Simulation summary

SnSbO2Cl (I4mm) was studied in HSE06+D3, where its mean atomic volume equals 16.9 Å³/atom.
Ag2AlO4Sc (P-3m1) was studied in DFT-HSE06, where its mean atomic volume equals 12.4 Å³/atom.